Computed values

tetragonal Sn₃SSeTe (I4mm) was studied in PBE, where its mean electron mass equals 0.21 m_e.
fluorite TiO₂ (Fm3̄m) was studied in PBE, where its mean electron mass equals 0.75 m_e. As measured, TiO2 (anatase, I41/amd) has an electron mass of 1 m_e (single crystal).
tetragonal BaPbSn₂O₆ (P4/mmm) (uniaxial [001] strain of +0.5%) was studied in r2SCAN, where its mean electron mass equals 0.25 m_e.
orthorhombic Al₂B₄N₃As₃ (Amm2) (constrained to the Al₂B₄N₃P₃ lattice) was studied in r2SCAN+rVV10, where its mean electron mass equals 0.60 m_e.
Within PBE, trigonal ordered In₀.₅Al₀.₅N (P3m1) is found to have a mean electron mass of 0.15 m_e.
A two-dimensional crystal of Bi₂S₃ (+2% in-plane biaxial strain) was studied in GLLB-SC, where its mean electron mass equals 0.19 m_e.
Within PBE, monoclinic TiMoN₂O₂ (C2/m) (-0.5% (010) biaxial strain) is found to have a mean electron mass of 0.99 m_e.
Within RPBE, Mg2TiGeO6 (R3) (remark: doubtful) is found to have a mean electron mass of 2.35 m_e.
Within PBE, Sc7InN8 (R-3m) (+2.25% shear strain between [0001] and [1-100]) (remark: doubtful: the gap is so narrow that the bands may be inverted) is found to have a mean electron mass of 0.33 m_e.
rhombohedral ordered Si₀.₅Ge₀.₅ (R3m) was studied in PBE, where its mean electron mass equals 0.26 m_e.
Within PBE, orthorhombic InB₂N₃ (Cmc2₁) (remark: doubtful) is found to have a mean electron mass of 1.10 m_e.
monoclinic Li₂ZrO₃ (-1% (001) biaxial strain) was studied in PBE, where its mean electron mass equals 0.76 m_e.
tetragonal ordered GaP₀.₄As₀.₆ (I4̄m2) (uniaxial [100] strain of +1%, laterally clamped) was studied in vdW-DF-C09, where its mean electron mass equals 0.04 m_e.
rhombohedral NaYS₂ (R3̄m) was studied in GLLB-SC, where its mean electron mass equals 0.59 m_e.
Within LAK, orthorhombic In₂AlN₃ (Imm2) is found to have a mean electron mass of 0.16 m_e.
Within PBEsol, cubic In₂O₃ (-1% (001) biaxial strain) is found to have a mean electron mass of 0.17 m_e. Measurements on unstrained In2O3 (cubic, Ia-3) find an electron mass of 0.3 m_e.